DFT results

At the rMS-RPBEl level, Se substituting for S in Ti7As2S2 [Imm2] (1 in 6) shows a density of states within about 0.4 eV of the Fermi level of 0.634 states/eV per atom.
According to WC, v_Fe× (site 3 of 4) in Fe7 Ni1 [R3̄m] (32-atom cell) has a density of states within about 0.4 eV of the Fermi level of 0.907 states/eV per atom, a spin polarisation near the Fermi level of -33.05 %, a net spin moment of the cell of 72.87 μB and a largest spin moment on one atom of 2.716 μB.
At the PBEsol+SOC level, P substituting for S in Mg4SSe3 [Pmn21] (1 in 4) shows a net spin moment of the cell of 0.995 μB, a largest spin moment on one atom of 0.277 μB and a largest orbital moment on one atom, in size of 0.009 μB.
According to r2SCAN meta-GGA, Cu_Ni in In1 Ni2 O4 [I4₁/amd] (1 in 8) (remark: doubtful) has a density of states within about 0.4 eV of the Fermi level of 0.336 states/eV per atom, a spin polarisation near the Fermi level of 96.14 %, a net spin moment of the cell of 9 μB and a largest spin moment on one atom of 1.403 μB.
At the r2SCAN meta-GGA level, LaCo2SiP [I4mm] shows a lattice constant a of 3.990 Å and a lattice constant c of 9.918 Å.
According to MACE-MPA-0 (machine-learned potential), Ag1 Zn1 Zr4 [P4/mmm] has a lowest optical phonon at the zone centre (negative if imaginary) of 74.29 cm⁻¹.
According to HSE12s+SOC, Ag1 Br1 Cl1 [P2₁/m] has a calculated band gap of 0.00 eV.
According to rVV10, a 2D sheet of I6 Li2 Pd1 [P3̄1m] (1 layer) has a calculated band gap of 0.61 eV.
According to r2SCAN meta-GGA, Ag3 Nb1 Pd1 Pt1 [Pm] has a bulk modulus of 153 GPa.
At the AM05 level, Co_Ge in L12 Ni₃Ge (1 in 8) (remark: doubtful: it includes the strain energy of another functional's geometry) shows a substitution energy of 2.11 eV.
At the r2SCAN meta-GGA level, Cd_Pd (next to 3 Ag and 9 Pd) in Ag2 Cu3 Pd6 [R3̄m] (5.56% Cd) shows a lattice constant a of 2.768 Å, a lattice constant c of 72.52 Å, a mean distance from the doped site to its 12 nearest neighbours of 2.814 Å and a change in volume per atom of 0.783 %.
According to r2SCAN meta-GGA, In substituting for Sn in MgCo2Sn [P4/mmm] (1 in 8) has a substitution energy of -0.24 eV.
At the r2SCAN meta-GGA level, a neutral O vacancy in IrO2 [P42/mnm] (24-atom cell, Ir-rich) shows a formation energy of 2.28 eV.
According to TM, Ba2In5Ga3 [P-4m2] (remark: doubtful: it includes the strain energy of another functional's geometry) has a formation energy of -0.41 eV per atom.
At the HSE06 hybrid DFT level, Co5 Ga4 Mn1 (1 1 0) [P4/mmm] (8.0 Å film) shows a density of states within about 0.2 eV of the Fermi level of 0.204 states/eV per atom, a spin polarisation near the Fermi level of 22.97 % and a largest spin moment on one atom of 3.960 μB.
According to HSE06+D3, ordered ZrI₂Br₀.₅Cl₀.₅ [Pm] has a volume of 38.5 Å³ per atom.
According to optB88-vdW, a (112̄0)-oriented film of Ga1 In1 Te1 (about 8 Å thick, with Sc for the outermost In) has a work function of 4.58 eV.
At the DFT (PBEsol) level, Nb_Sb (site 3 of 3) in delta-Sb₂Te (1 in 24) shows a density of states within about 0.4 eV of the Fermi level of 0.336 states/eV per atom.
According to DFT (PBEsol), ordered Hg₀.₅Zn₀.₅Se₀.₅Te₀.₅ (112̄0) [P3m1] (6.4 Å film) has an electron affinity of 4.04 eV.
At the HSE06 hybrid DFT level, the (11-20) surface of Mg2Zn3SSe4 [R3m] (8.0 Å film) shows a calculated smallest direct gap of 3.270 eV.
According to MACE-MPA-0 (machine-learned potential), orthorhombic ruthenium diboride (1 0 0) (8.6 Å film) has a surface energy of 2.39 J/m².
According to DFT (PBEsol), ordered Sc₂S₀.₅Te₂.₅ [C2/m] has an elastic Debye temperature of 240.3 K.
At the BEEF-vdW level, germanium disulphide (1 0 0) [Fdd2] (6.4 Å film) (remark: doubtful: it includes the strain energy of another functional's geometry) shows a surface energy of 0.40 J/m².
At the PET-MAD-S 1.6 (machine-learned potential) level, O6 Pt1 Ra2 Sr1 [Fm3̄m] shows a bulk modulus of 103 GPa.
According to SevenNet-l3i5 (machine-learned potential), Ti_Ta in N3 Nb1 Ta2 [P6₃/mmc] (1 in 16) has a substitution energy of -1.21 eV.
According to DFT-LDA, ordered Sn₀.₁₂₅Ge₀.₈₇₅Se [Cm] (remark: doubtful) has a hole mass (harmonic mean over directions) of 1.443 m_e.
At the SOGGA11 level, As_Co in L12 TaCo₃ [Pm3̄m] (1 in 24) shows a substitution energy of -0.34 eV.
According to MS1, P_Se in Ba1 Cu1 La1 S2 Se1 [Cmcm] (1 in 6) (remark: doubtful: it includes the strain energy of another functional's geometry) has a substitution energy of 2.01 eV.
At the DFT (PBEsol) level, v_Pd× (site 1 of 3) in Ca1 Cu6 Pd6 [C2/m] (26-atom cell) shows a density of states within about 0.4 eV of the Fermi level of 0.401 states/eV per atom.
According to r2SCAN meta-GGA, Nb_Ti in B4 Hf1 Ti2 [Immm] (1 in 10) has a density of states within about 0.4 eV of the Fermi level of 0.296 states/eV per atom.
At the HSE06 hybrid DFT level, Ag1 Cu2 Zn3 (1 1 0) [P4/mmm] (4.0 Å film) (remark: doubtful: it includes the strain energy of another functional's geometry) shows a surface energy of 1.06 J/m².
At the HSE06 hybrid DFT level, HfNbC [Cm] shows a volume of 15.0 Å³ per atom.